Simulation summary

| Formula | Symmetry | Method | Mean O NN distance [Å] | Mean S NN distance [Å] |
|---|---|---|---|---|
| LaAuSO2 | P21 | r²SCAN | 2.029 | 2.314 |
| Y2H2SOSe2 | Pm | r²SCAN | 0.969 | 1.335 |
| W2S3O3 | C2/m | r²SCAN | 1.901 | 2.183 |